According to r²SCAN0, ordered Mg<sub>0.125</sub>Hg<sub>0.125</sub>Zn<sub>0.75</sub>S<sub>0.5</sub>Te<sub>0.5</sub> in Pm (remark: doubtful: it includes the strain energy of another functional's geometry) has an energy of mixing from MgZn3S2Te2 and HgZn3S2Te2 in the R3m structure of -1.850 meV/atom.